Co3NiSi8 [Pm-3m, cubic], neutral Ni on the Si site, 24 atoms/cell / DFT-PBE / average outward displacement of the defect's nearest neighbors: 0.033 angstrom / max. displacement of host atoms: 0.036 angstrom